Calculated properties

We ran r²SCAN on a Ga atom (bonded to 4 O; 2.78 Å from the defect) at an O vacancy holding one H (charge -1; as H on metal; the missing O was bonded to 1 In, 1 Ga and 1 Zn; nearest metals In at 1.7 Å, Ga at 1.8 Å, Zn at 2.1 Å, Zn at 2.8 Å and Ga at 3.1 Å) in melt-quenched amorphous InGaZnO4 (quench rate 3 K/ps) (remark: not checked against measurements; a learned potential made the glass; metals trap two of the electrons, and in HSE06 such forms are almost never as stable as charge +1; without the cell's charged background, about 0.2 eV higher per unit of positive charge; with the core hole its sign may differ) and found that its Ga 1s binding energy shift in the initial-state approximation, relative to the Ga mean in the pristine film is 0.23 eV and its initial-state ΔBE(Ga 1s) vs. the same atom without the defect is -0.04 eV.